cubic Cu2Pd6B (Fm-3m), +1% equibiaxial strain in (001) / r²SCAN / electronic DOS in a window of about ±0.2 eV centered on the Fermi energy 0.488 states/eV per atom / half-trace of the in-plane stress tensor (compression negative) 1.247 GPa
Au$_4$CaIn$_2$ (I4/mmm, #139), -3% biaxial strain in the (100) plane / r²SCAN+D3(BJ) / electronic DOS in a window of about ±0.2 eV centered on the Fermi energy 0.282 states/eV per atom